Computed values

## Mg1 O8 P2 Sn1 Sr1 (P-1)
HSE06 results
calculated electronic band gap: 4.63 eV

## Ac1 Ba1 N4 Tc1 (P2$_{1}$/m)
HSE06 results
calculated electronic band gap: 2.78 eV

## C$_{12}$H$_{8}$Cl$_{2}$O$_{9}$Pb$_{2}$S$_{2}$ (P-1)
HSE06 results
calculated electronic band gap: 4.03 eV

## Tl6MnNbS8 (P-43m)
HSE06 results
calculated electronic band gap: 0.46 eV